DFT results

Formula, System, Theory, Remark, Average cation Bader charge in cation layer 1 (counted from the positive polar surface) [e], Average cation Bader charge in cation layer 2 (counted from the positive polar surface) [e], Average cation Bader charge in cation layer 3 (counted from the positive polar surface) [e], Average cation Bader charge in cation layer 4 (counted from the positive polar surface) [e], Average cation Bader charge in cation layer 5 (counted from the positive polar surface) [e], Average cation Bader charge in cation layer 6 (counted from the positive polar surface) [e]
a free-standing (011) film of 8 cation layers cut from polar orthorhombic (Pca21) HfO2, "polar axis c, with 1 NH3 taken up on each face per 37 Å² cell", r2SCAN+rVV10, not checked against measurements; it may have no barrier to the lower form; only metastable, 2.59, 2.66, 2.65, 2.66, 2.66, 2.66